Simulation summary

Hf5Si4 (P41212, No. 92) by rev-vdW-DF2 -> ω_max (no LO–TO splitting) 401 cm^-1, ZPE 0.039 eV atom⁻¹, S_vib at 298 K per mole of formula units 271.2 J/(mol K)
titanium diphosphide (Pnma, No. 62) by rev-vdW-DF2 -> ω_max (no LO–TO splitting) 417 cm^-1, ZPE 0.051 eV atom⁻¹, S_vib at 298 K per mole of formula units 62.3 J/(mol K)
C54 titanium disilicide by rev-vdW-DF2 -> ω_max (no LO–TO splitting) 425 cm^-1, ZPE 0.050 eV atom⁻¹, S_vib at 298 K per mole of formula units 63.9 J/(mol K)
Sc7P3 (P63mc) by rev-vdW-DF2 -> ω_max (no LO–TO splitting) 356 cm^-1, ZPE 0.038 eV atom⁻¹, S_vib at 298 K per mole of formula units 287.4 J/(mol K)
β-ditantalum nitride by rev-vdW-DF2 -> ω_max (no LO–TO splitting) 625 cm^-1, ZPE 0.055 eV atom⁻¹, S_vib at 298 K per mole of formula units 75.7 J/(mol K)
Ta (Im-3m) by rev-vdW-DF2 -> ω_max (no LO–TO splitting) 167 cm^-1, ZPE 0.021 eV atom⁻¹, S_vib at 298 K per mole of formula units 41.6 J/(mol K)
orthorhombic cobalt monophosphide by rev-vdW-DF2 -> ω_max (no LO–TO splitting) 432 cm^-1, ZPE 0.050 eV atom⁻¹, S_vib at 298 K per mole of formula units 44.4 J/(mol K)
A15 trimolybdenum silicide by rev-vdW-DF2 -> ω_max (no LO–TO splitting) 347 cm^-1, ZPE 0.042 eV atom⁻¹, S_vib at 298 K per mole of formula units 103.0 J/(mol K)
palladium diphosphide (C2/c, No. 15) by rev-vdW-DF2 -> ω_max (no LO–TO splitting) 461 cm^-1, ZPE 0.051 eV atom⁻¹, S_vib at 298 K per mole of formula units 70.8 J/(mol K)
ScZn12 (I4/mmm, No. 139) by rev-vdW-DF2 -> ω_max (no LO–TO splitting) 281 cm^-1, ZPE 0.024 eV atom⁻¹, S_vib at 298 K per mole of formula units 523.1 J/(mol K)
copper(I) nitride (Pm-3m, No. 221) by rev-vdW-DF2 -> ω_max (no LO–TO splitting) 641 cm^-1, ZPE 0.047 eV atom⁻¹, S_vib at 298 K per mole of formula units 123.9 J/(mol K)
titanium tetrafluoride (Pnma, No. 62) by rev-vdW-DF2 (remark: has imaginary modes) -> ω_max (no LO–TO splitting) 805 cm^-1, ZPE 0.056 eV atom⁻¹, S_vib at 298 K per mole of formula units 128.3 J/(mol K)
Nb7P4 (C2/m, No. 12) by rev-vdW-DF2 -> ω_max (no LO–TO splitting) 440 cm^-1, ZPE 0.043 eV atom⁻¹, S_vib at 298 K per mole of formula units 285.2 J/(mol K)
MnP-type NiSi (Pnma) by rev-vdW-DF2 -> ω_max (no LO–TO splitting) 397 cm^-1, ZPE 0.047 eV atom⁻¹, S_vib at 298 K per mole of formula units 47.3 J/(mol K)
Rh3P2 (P-4m2, No. 115) by rev-vdW-DF2 (remark: has imaginary modes) -> ω_max (no LO–TO splitting) 406 cm^-1, ZPE 0.038 eV atom⁻¹, S_vib at 298 K per mole of formula units 151.0 J/(mol K)